Crystal  Symmetry  Case  Theory  Remark  Result
GaAl3N4  P-43m, No. 215  +1% biaxial strain in the (001) plane  PBE  -  energy relative to the unstrained cell 1.709 meV/atom; mean in-plane stress, positive in tension 2.581 GPa
InGaS3  C2/m  +2% biaxial strain in the (100) plane, other dimensions held  PBE  -  energy relative to the unstrained cell 7.298 meV/atom; mean in-plane stress, positive in tension 2.615 GPa
W2SSe3  P3m1  -0.75% uniaxial strain along [1-100]  r2SCAN+rVV10  -  energy relative to the unstrained cell 0.748 meV/atom; uniaxial stress, positive in tension -1.567 GPa
CdZnO2  Cm  -3% biaxial strain in the (001) plane, other dimensions held  PBE  doubtful  energy relative to the unstrained cell 20.09 meV/atom
Si7Ge  P-43m, No. 215  +2.4% biaxial strain in the (001) plane  GFN1-xTB (tight binding)  -  energy relative to the unstrained cell 9.782 meV/atom; mean in-plane stress, positive in tension 2.826 GPa
HfSnO4  Pmma, No. 51  -3% biaxial strain in the (100) plane  PET-MAD-S 1.6 (machine-learned potential)  -  energy relative to the unstrained cell 27.03 meV/atom; mean in-plane stress, positive in tension -7.351 GPa
Ce2YScO6  P3m1, No. 156  +1.5% shear strain between [0001] and [1-100]  MACE-MPA-0 (machine-learned potential)  -  energy relative to the unstrained cell 0.629 meV/atom; shear stress 0.968 GPa
Sn2GeSiO8  P2/m  -2% biaxial strain in the (001) plane  PBEsol  -  energy relative to the unstrained cell 8.563 meV/atom; mean in-plane stress, positive in tension -6.369 GPa